Simulation summary

We ran DFT-r2SCAN on an isolated sheet of HfSSe (+1.6% in-plane biaxial strain) and found that its strain energy per atom is 5.761 meV atom⁻¹ and its avg. in-plane σ2D (tension > 0) is 1.481 N/m.

We ran DFT-PBE on KNaSbNbO6 (space group F-43m) (-1.5% (110) biaxial strain) (remark: doubtful) and found that its me* is 0.35 m_0.